CuInGeO4 (space group Cc), Ge-site Ga, substituted fraction x = 1/4 / B3LYP / total magnetic moment per cell: 1 μ_B
CsRbTeF6 (space group P3), neutral native F interstitial, 27-atom host supercell / r2SCAN+D3(BJ)-ATM / total magnetic moment per cell: 1 μ_B / highest spin moment of any atom: 0.188 μ_B
Sr2CrTaO6 (space group I4/m), Sr-site In, substituted fraction x = 1/8 / DFT (r2SCAN) (remark: not the ground state; doubtful) / total magnetic moment per cell: 11 μ_B
CdPbO3 (space group R-3), O-site N, substituted fraction x = 1/18 / r2SCAN+rVV10 / total magnetic moment per cell: 1.04 μ_B / highest spin moment of any atom: 0.805 μ_B
CdSiN2 (space group I-42d), Si-site B, substituted fraction x = 1/8 / DFT-LDA (remark: doubtful: the moment doesn't fit the electron count, so bands are partly filled on this k-mesh) / total magnetic moment per cell: 0.648 μ_B / highest spin moment of any atom: 0.060 μ_B
Ruddlesden-Popper Ba2ZrO4, Ba-site Ce, substituted fraction x = 1/10 / DFT (r2SCAN) (remark: doubtful: the moment doesn't fit the electron count, so bands are partly filled on this k-mesh) / total magnetic moment per cell: 1.111 μ_B / highest spin moment of any atom: 0.991 μ_B
HgGeF6 (space group R-3), F-site S, substituted fraction x = 1/24 / DFT (PBEsol) / total magnetic moment per cell: 1 μ_B / highest spin moment of any atom: 0.631 μ_B
AgCd2GaS4 (space group Pmn21), Ag-site Pt, substituted fraction x = 1/4 / DFT (r2SCAN) / total magnetic moment per cell: 1 μ_B / highest spin moment of any atom: 0.461 μ_B